Computed values

amorphous In-Ga-Zn oxide (In:Ga:Zn = 2:1:1), Ga atom (with a share of the trapped electrons; neighbours O at 1.86, 1.88 and 2.03 Å; nearest metal Ga at 2.48 Å; 1.64 Å from the defect) at an O vacancy holding one H (charge -1; as H on metal; the missing O was bonded to 1 In, 2 Ga and 1 Zn; nearest metals Ga at 1.6 Å, Ga at 1.6 Å, Zn at 2.1 Å, In at 2.1 Å and In at 3.7 Å); HSE06 ΔSCF on r2SCAN geometries (remark: not checked against measurements; a learned potential made the glass; it may ionize in a larger cell; metals trap two of the electrons, and in HSE06 such forms are almost never as stable as charge +1; without the cell's charged background, about 0.2 eV higher per unit of positive charge); Ga 2p core-level shift (CLS) from the mean Ga binding energy in the pristine film -0.36 eV
Al2O3/cation-terminated In0.5Ga0.5As(001), Ga atom (bonded to 2 O at 1.85 to 1.88 Å and 2 As at 2.43 to 2.44 Å; 1.9 Å from the defect's centre; 1.0 Å into the In0.5Ga0.5As from the interface) at an O vacancy (charge 0; at the interface) in a stack; r2SCAN ΔSCF on HSE06 geometries (remark: atoms' shifts narrowly missed their lab check; one small model of the interface; the alloy is an ordered stand-in; includes a wider rearrangement of the stack; its carriers may lie in a trap of the stack's own; atoms move off their sites); change in the same atom's Ga 2p binding energy on introducing the defect -0.19 eV
amorphous indium gallium oxide with an atomic In:Ga ratio of 1:5, Ga atom (neighbours O at 1.82, 1.82, 1.87 and 1.87 Å; nearest metal Ga at 2.88 Å; 3.35 Å from the defect) at interstitial H (charge +1; as a hydroxyl; nearest metals Ga at 2.5 Å, Ga at 2.6 Å, In at 2.7 Å, Ga at 3.2 Å and Ga at 3.4 Å); HSE06 ΔSCF on r2SCAN geometries (remark: not checked against measurements; a learned potential made the glass; includes a lasting rearrangement of the glass; without the cell's charged background, about 0.2 eV higher per unit of positive charge); Ga 2p core-level shift (CLS) from the mean Ga binding energy in the pristine film 0.20 eV
GaN(0001)–Al2O3 interface structure, Ga atom (bonded to 4 N at 1.91 to 2.05 Å; 3.2 Å from the defect's centre; 4.3 Å into the GaN from the interface at the N face (000-1) of GaN) at a Ga vacancy (charge +3; 4.2 Å into the GaN from the interface at the N face (000-1) of GaN) in a stack; PBEsol ΔSCF on HSE06 geometries (remark: atoms' shifts narrowly missed their lab check; one small model of the interface; the glass has partly ordered; atoms move off their sites; not converged with the cell's size); Ga 2p XPS chemical shift relative to the average binding energy inside defect-free GaN 0.78 eV; initial-state part of ΔEB(Ga 2p) w.r.t. the mean EB of interior sites in GaN with the defect absent 0.84 eV
amorphous gallium zinc oxide with an atomic Ga:Zn ratio of 2:1, Ga atom (with a share of the trapped electrons; neighbours O at 1.86, 1.88 and 2.03 Å; nearest metal Ga at 2.55 Å; 1.73 Å from the defect) at an O vacancy holding one H (charge -1; as H on metal; the missing O was bonded to 3 Ga; nearest metals Ga at 1.6 Å, Ga at 1.7 Å, Ga at 2.2 Å, Zn at 3.3 Å and Ga at 3.5 Å); LAK ΔSCF on r2SCAN geometries (remark: not checked against measurements; a learned potential made the glass; metals trap two of the electrons; without the cell's charged background, about 0.2 eV higher per unit of positive charge); Ga 2p core-level shift (CLS) from the mean Ga binding energy in the pristine film -0.46 eV
Si3N4 on the polar faces of GaN, Ga atom (bonded to 3 N at 1.87 to 1.88 Å and 1 H at 1.93 Å; bonded to the added H; 3.3 Å into the GaN from the interface at the N face (000-1) of GaN) at interstitial H (charge +1; 5.2 Å into the GaN from the interface at the N face (000-1) of GaN) in a stack; r2SCAN ΔSCF on HSE06 geometries (remark: atoms' shifts narrowly missed their lab check; one small model of the interface); Ga 2p XPS chemical shift relative to the average binding energy inside defect-free GaN 1.37 eV
GaP, Ir_Ga, charge +2, atom: Ga with 4 P at 2.35 to 2.43 Å, 3.9 Å from the defect; HSE06 ΔSCF on r2SCAN geometries (remark: such values missed their lab check, which had only other elements; one k-point can split like atoms by about 0.3 eV); Ga 2p core-level shift relative to the perfect crystal 0.52 eV
amorphous Ga-Zn oxide (Ga:Zn = 5:1), Ga atom (neighbours O at 1.87, 1.88, 1.89 and 2.09 Å; H at 1.63 Å; nearest metal Ga at 2.65 Å; 1.63 Å from the defect) at an O vacancy holding one H (charge -1; as H on metal; the missing O was bonded to 2 Ga and 2 Zn; nearest metals Zn at 1.6 Å, Ga at 1.8 Å, Ga at 2.1 Å, Zn at 2.2 Å and Ga at 3.2 Å); r2SCAN ΔSCF (remark: not checked against measurements; a learned potential made the glass; metals trap two of the electrons; without the cell's charged background, about 0.2 eV higher per unit of positive charge); Ga 2p core-level shift (CLS) from the mean Ga binding energy in the pristine film -0.34 eV
amorphous indium gallium zinc oxide with an atomic ratio of In:Ga:Zn = 1:2:1, Ga atom (neighbours O at 1.83, 1.92, 1.94 and 1.99 Å; H at 1.70 Å; nearest metal Ga at 2.97 Å; 1.7 Å from the defect) at an O vacancy holding two H (charge 0; as two H on metals; the missing O was bonded to 2 In, 1 Ga and 1 Zn; nearest metals Zn at 2.1 Å, In at 2.2 Å, Ga at 2.3 Å, In at 2.4 Å and In at 3.3 Å); r2SCAN ΔSCF (remark: not checked against measurements; a learned potential made the glass); Ga 2p core-level shift (CLS) from the mean Ga binding energy in the pristine film -0.37 eV
fully strained Al0.25Ga0.75N epilayer on GaN(0001), Ga atom (bonded to 3 N at 1.93 to 1.94 Å; 2.0 Å from the defect's centre; 4.2 Å into the GaN from the interface at the N face (000-1) of GaN) at an N vacancy (charge +1; 3.6 Å into the GaN from the interface at the N face (000-1) of GaN) in a stack; PBEsol ΔSCF on HSE06 geometries (remark: atoms' shifts narrowly missed their lab check; one small model of the interface; the alloy is an ordered stand-in); Ga 2p XPS chemical shift relative to the average binding energy inside defect-free GaN 0.49 eV; initial-state part of ΔEB(Ga 2p) w.r.t. the mean EB of interior sites in GaN with the defect absent 0.88 eV; final-state shift ΔE_fin(Ga 2p) relative to the defect-free GaN interior mean -0.39 eV
amorphous gallium zinc oxide with an atomic Ga:Zn ratio of 1:2, Ga atom (with a share of the trapped electrons; neighbours O at 1.84, 1.88 and 2.14 Å; nearest metal Ga at 2.56 Å; 1.49 Å from the defect) at an O vacancy holding one H (charge -1; as H on metal; the missing O was bonded to 3 Ga; nearest metals Ga at 1.5 Å, Ga at 1.9 Å, Ga at 2.0 Å, Zn at 2.5 Å and Zn at 3.4 Å); r2SCAN ΔSCF (remark: not checked against measurements; a learned potential made the glass; it may ionize in a larger cell; metals trap two of the electrons, and in HSE06 such forms are almost never as stable as charge +1; without the cell's charged background, about 0.2 eV higher per unit of positive charge); Ga 2p core-level shift (CLS) from the mean Ga binding energy in the pristine film -1.07 eV
amorphous HfO2 on amorphous In3GaZn2O8, Ga atom (bonded to 4 O at 1.85 to 1.87 Å; 3.8 Å from the defect's centre; 3.6 Å into the amorphous In3GaZn2O8 from the interface) at an O vacancy with added 2 H (charge +2; 1.3 Å into the amorphous In3GaZn2O8 from the interface) in a stack; r2SCAN ΔSCF on HSE06 geometries (remark: atoms' shifts narrowly missed their lab check; one small model of the interface); change in the same atom's Ga 2p binding energy on introducing the defect 0.65 eV
amorphous indium gallium oxide with an atomic In:Ga ratio of 1:2, Ga atom (neighbours O at 1.83, 1.91 and 2.02 Å; H at 1.55 Å; nearest metal Ga at 2.92 Å; 1.55 Å from the defect) at an O vacancy holding two H (charge 0; as two H on metals; the missing O was bonded to 3 Ga; nearest metals Ga at 1.9 Å, Ga at 2.3 Å, Ga at 2.7 Å, Ga at 3.0 Å and Ga at 3.3 Å); r2SCAN ΔSCF (remark: not checked against measurements; a learned potential made the glass; includes a lasting rearrangement of the glass); Ga 2p core-level shift (CLS) from the mean Ga binding energy in the pristine film -0.24 eV
GaAs, (Mg_Ga–N_As) defect complex, charge -1, atom: Ga with 1 N at 2.02 Å and 3 As at 2.48 to 2.53 Å, 2.0 Å from the defect; PBEsol ΔSCF on r2SCAN geometries (remark: such values missed their lab check, which had only other elements; one k-point can split like atoms by about 0.3 eV); Ga 2p core-level shift relative to the perfect crystal -0.01 eV
non-crystalline Ga2O3, Ga atom (with a share of the trapped electrons; neighbours O at 1.93, 1.94 and 2.18 Å; nearest metal Ga at 2.45 Å; 2.33 Å from the defect) at an O vacancy (charge 0; the missing O was bonded to 3 Ga; nearest metals Ga at 2.1 Å, Ga at 2.1 Å, Ga at 2.3 Å, Ga at 3.0 Å and Ga at 3.2 Å); LAK ΔSCF on r2SCAN geometries (remark: not checked against measurements; a learned potential made the glass); Ga 2p core-level shift (CLS) from the mean Ga binding energy in the pristine film 0.03 eV
amorphous gallium zinc oxide with an atomic Ga:Zn ratio of 1:5, Ga atom (with a share of the trapped electrons; neighbours O at 1.85, 1.93 and 1.96 Å; nearest metal Ga at 2.58 Å; 1.58 Å from the defect) at an O vacancy holding one H (charge -1; as H on metal; the missing O was bonded to 2 Ga and 1 Zn; nearest metals Ga at 1.4 Å, Ga at 1.6 Å, Zn at 1.7 Å, Zn at 3.2 Å and Zn at 3.3 Å); r2SCAN ΔSCF (remark: not checked against measurements; a learned potential made the glass; it may ionize in a larger cell; metals trap two of the electrons, and in HSE06 such forms are almost never as stable as charge +1; without the cell's charged background, about 0.2 eV higher per unit of positive charge); Ga 2p core-level shift (CLS) from the mean Ga binding energy in the pristine film -0.64 eV